According to rev-vdW-DF2, Hf₂TiTe₆ (space group C2/m) has an average nearest-neighbor distance at the 6-coordinate Hf site of 2.869 Å. At the r²SCAN+D3(BJ) level, Hf2ReS3Se3 (space group Cm) shows an average nearest-neighbor distance at the 6-coordinate Hf site of 2.583 Å. At the hybrid DFT (HSE06) level, Mg2Hf2SnO8 (space group C2/m) shows an average nearest-neighbor distance at the 6-coordinate Hf site of 2.083 Å. According to DFT (r2SCAN), Rh₁₀HfGe₅ (space group Pm) has an average nearest-neighbor distance at the 6-coordinate Hf site of 2.721 Å. At the r²SCAN+D3(BJ) level, TaHf₂S₂Se₄ (space group Cm) shows an average nearest-neighbor distance at the 6-coordinate Hf site of 2.617 Å. According to r²SCAN+D3(BJ), SnHfS2Se2 (space group C2/m) has an average nearest-neighbor distance at the 6-coordinate Hf site of 2.602 Å. According to DFT (r2SCAN), Sr₂HfH₈ (space group C2/m) has an average nearest-neighbor distance at the 6-coordinate Hf site of 2.000 Å. According to DFT (r2SCAN), TaHf5O12 (space group C2/m) has an average nearest-neighbor distance at the 6-coordinate Hf site of 2.081 Å.